First-principles data

[the Bethe-Salpeter equation (on r²SCAN's bands)] Ba2Cu2O3 [C2/m]: BSE-calculated electron–hole binding energy of the lowest-lying spin-singlet exciton = 0.998 eV, energy offset ΔE of the lowest optically bright exciton from the lowest singlet state = 258 meV, energy of the first non-dark singlet exciton relative to the lowest singlet = 0.000 meV, total oscillator strength of the first bright excitonic transition = 0.42 per nm³, oscillator strength of the first bright exciton along its strongest polarization direction = 1.3 per nm³, exciton singlet–triplet splitting = 227.0 meV
[the Bethe-Salpeter equation (on r²SCAN's bands)] pyroxene-type BiGaO₃, gap: HSE06: BSE-calculated electron–hole binding energy of the lowest-lying spin-singlet exciton = 0.199 eV, energy of the first non-dark singlet exciton relative to the lowest singlet = 199 meV
[the Bethe-Salpeter equation (on r²SCAN's bands)] moissanite-6H (silicon carbide): BSE-calculated electron–hole binding energy of the lowest-lying spin-singlet exciton = 0.139 eV, energy of the first non-dark singlet exciton relative to the lowest singlet = 139 meV, exciton singlet–triplet splitting = 5.0 meV; vs experimental value: exciton binding energy 60 meV (6H, approximate value)
[the Bethe-Salpeter equation (on r²SCAN's bands)] Rb₂(N₃)Br [P4/mbm, no. 127], gap: HSE06: BSE-calculated electron–hole binding energy of the lowest-lying spin-singlet exciton = 2.966 eV, energy offset ΔE of the lowest optically bright exciton from the lowest singlet state = 2445 meV, energy of the first non-dark singlet exciton relative to the lowest singlet = 2445 meV, exciton singlet–triplet splitting = 1084.5 meV
[the Bethe-Salpeter equation (on r²SCAN's bands)] Ca₃(BO₃)As [P6₃/mmc, no. 194], gap: HSE06: BSE-calculated electron–hole binding energy of the lowest-lying spin-singlet exciton = 0.518 eV, energy offset ΔE of the lowest optically bright exciton from the lowest singlet state = 100 meV, energy of the first non-dark singlet exciton relative to the lowest singlet = 100 meV, total oscillator strength of the first bright excitonic transition = 1.48 per nm³, oscillator strength of the first bright exciton along its strongest polarization direction = 2.2 per nm³, exciton singlet–triplet splitting = 151.9 meV
[the Bethe-Salpeter equation (on r²SCAN's bands)] BaCaGa₄O₈ (barium calcium gallium oxide) [Imm2, no. 44]: BSE-calculated electron–hole binding energy of the lowest-lying spin-singlet exciton = 0.453 eV, energy offset ΔE of the lowest optically bright exciton from the lowest singlet state = 0.000 meV, energy of the first non-dark singlet exciton relative to the lowest singlet = 0.000 meV, total oscillator strength of the first bright excitonic transition = 0.81 per nm³, oscillator strength of the first bright exciton along its strongest polarization direction = 2.4 per nm³
[the Bethe-Salpeter equation (on r²SCAN's bands)] alacranite (As8S9) [P2/c], gap: HSE06: BSE-calculated electron–hole binding energy of the lowest-lying spin-singlet exciton = 0.216 eV, energy of the first non-dark singlet exciton relative to the lowest singlet = 42 meV
[the Bethe-Salpeter equation (on r²SCAN's bands)] Tl₆MgCl₈ (thallium magnesium chloride) [Fm3̄m, no. 225]: BSE-calculated electron–hole binding energy of the lowest-lying spin-singlet exciton = 0.316 eV, energy offset ΔE of the lowest optically bright exciton from the lowest singlet state = 0.000 meV, energy of the first non-dark singlet exciton relative to the lowest singlet = 0.000 meV, total oscillator strength of the first bright excitonic transition = 0.57 per nm³, oscillator strength of the first bright exciton along its strongest polarization direction = 0.6 per nm³